Computed values

cubic RuW<sub>7</sub> in Im-3m, cubic, uniaxially strained by +1.6% along [111] | r2SCAN meta-GGA | cell volume per atom 15.6 Å3/atom
SnSb2Te4, sheet, -1.5% biaxial strain in its plane | DFT (PBEsol) | E<sub>vac</sub> − E<sub>CBM</sub> 4.05 eV
trigonal As<sub>2</sub>GaIn in P3m1, trigonal, ε<sub>biax</sub> = +0.75% in the (11-20) plane | DFT (PBEsol) | ΔE vs. the undeformed cell 0.929 meV per atom | average in-plane stress (σ<sub>xx</sub> + σ<sub>yy</sub>)/2 (tensile > 0) 0.892 GPa
trigonal Co<sub>2</sub>GeNi<sub>2</sub>Si in P3m1, trigonal | DFT (PBE) (remark: doubtful) | cell volume per atom 11.4 Å3/atom
trigonal CdN<sub>2</sub>Sn in P3m1, trigonal, at 3 GPa | DFT (PBE) | electronic DOS in a window of about ±0.2 eV centered on the Fermi energy 0.177 states/eV per atom | average v<sub>F</sub> 1.812 10⁵ m/s
hexagonal C<sub>3</sub>InNb<sub>4</sub> in P6<sub>3</sub>/mmc, hexagonal, uniaxially strained by +1.6% along [0001] | DFT (PBEsol) | cell volume per atom 13.3 Å3/atom
orthorhombic Hf<sub>2</sub>O<sub>8</sub>SiSn in Cmm2, orthorhombic, ε<sub>biax</sub> = +1.5% in the (010) plane | DFT (PBE) | longest O bond length in the first coordination shell 2.119 Å | strain perpendicular to the (010) plane -0.658 %
tetragonal Al<sub>4</sub>AuMn in I422, tetragonal, uniaxially strained by +1.5% along [001] | DFT (PBE) | mean ε<sub>trans</sub> -0.604 %
rhombohedral Ge<sub>2</sub>SbV in R3m, rhombohedral | DFT-LDA | enthalpy of formation 0.20 eV atom⁻¹
α-CdO<sub>4</sub>S | DFT (PBE) | lowest zone-center optical phonon frequency (negative if imaginary) 62.44 cm-1
monoclinic AgCr<sub>2</sub>CuSe<sub>4</sub> in Cm, monoclinic, ε<sub>biax</sub> = +2% in the (001) plane | DFT (PBE) | total magnetic moment per atom 0.75 μB per atom
rhombohedral GeSi in R-3m, rhombohedral, ε<sub>biax</sub> = +1.5% in the (0001) plane | DFT (PBEsol) (remark: doubtful: the gap is so narrow that the bands may be inverted) | orientationally averaged effective hole mass (harmonic average) 0.087 m_e
tetragonal AgCuS in P4/nmm, tetragonal, at 4 GPa | DFT (PBEsol) (remark: doubtful) | electronic DOS in a window of about ±0.2 eV centered on the Fermi energy 0.080 states/eV per atom
rhombohedral Ge<sub>2</sub>Mg<sub>3</sub>O<sub>8</sub>Zn in R-3m, rhombohedral | MACE-MPA-0 (machine-learned potential) | lowest zone-center optical phonon frequency (negative if imaginary) 127.5 cm-1
ThGa2 in P6/mmm, +1.5% biaxial strain in the (0001) plane | PET-OMat-S (machine-learned potential) | ΔE vs. the undeformed cell 4.819 meV per atom | average in-plane stress (σ<sub>xx</sub> + σ<sub>yy</sub>)/2 (tensile > 0) 2.143 GPa
tetragonal BaHfO<sub>6</sub>SrTi in P4/nmm, tetragonal | SevenNet-l3i5 (machine-learned potential) | cell volume per atom 13.7 Å3/atom
monoclinic AlGaN<sub>2</sub> in Cm, monoclinic, ε<sub>biax</sub> = -2% in the (100) plane | PET-OMat-S (machine-learned potential) | ΔE vs. the undeformed cell 10.42 meV per atom | average in-plane stress (σ<sub>xx</sub> + σ<sub>yy</sub>)/2 (tensile > 0) -7.625 GPa
Sc5AlN6 in C2/m | DFT (PBEsol) | enthalpy of formation -1.90 eV atom⁻¹
cubic Ba<sub>2</sub>O<sub>6</sub>SnTi in Fm-3m, cubic | HSE06 hybrid DFT | calculated lowest direct band-gap energy E<sub>dir</sub> 4.566 eV
hexagonal AlInN<sub>2</sub>Ti<sub>4</sub> in P-6m2, hexagonal, ε<sub>biax</sub> = +2.4% in the (11-20) plane | DFT (PBEsol) | strain perpendicular to the (11-20) plane -1.190 %
orthorhombic AlB<sub>2</sub>N<sub>3</sub> in Cmc2<sub>1</sub>, orthorhombic, (010) in-plane biaxial strain of +1.6%, no out-of-plane cell relaxation | MACE-MPA-0 (machine-learned potential) | ΔE vs. the undeformed cell 7.458 meV per atom | average in-plane stress (σ<sub>xx</sub> + σ<sub>yy</sub>)/2 (tensile > 0) 9.848 GPa
rhombohedral CdPbTe<sub>2</sub> in R-3m, rhombohedral, ε<sub>biax</sub> = +0.75% in the (0001) plane | DFT (PBEsol) | strain perpendicular to the (0001) plane -0.833 %
cubic W in Im-3m, cubic | SevenNet-0 (machine-learned potential) | G<sub>VRH</sub> 31.35 GPa | Young's modulus E in the Hill approximation 90.89 GPa | elastic stiffness constant C<sub>11</sub> 366.9 GPa | elastic stiffness constant C<sub>12</sub> 267.1 GPa | elastic stiffness constant C<sub>44</sub> 22.76 GPa | Voigt-Reuss-Hill Poisson ratio ν<sub>VRH</sub> 0.450; vs expt.: shear modulus 157 GPa (polycrystal, 298 K), Young's modulus 405 GPa (298 K, fibre), C11 521 GPa (single crystal), C12 205 GPa (bcc), C44 160.72 GPa (bcc, single crystal, 300 K, adiabatic), Poisson's ratio 0.28 (wire)
ScPb2TaO6 in Pmm2, +1% uniaxial strain along [001] | DFT (PBE) | longest Sc bond length in the first coordination shell 2.317 Å | mean ε<sub>trans</sub> -0.240 %